First-principles data

| Compound | Space group | System | Functional | Calculated largest energy gap near the Fermi level [eV] | Calculated ε(lowest unoccupied) − ε(highest occupied) [eV] |
|---|---|---|---|---|---|
| RbMgBiCl6 | P312 | neutral Cl_i defect, periodic cell with 27 atoms | DFT (r2SCAN) | 4.074 | 0.000 |
| ordered Hf0.6Zr0.4S1.8Te0.2 | - | N_S defect (site 3 of 9) in a sheet, 1 out of 18 | hybrid DFT (HSE06) | 0.307 | 0.000 |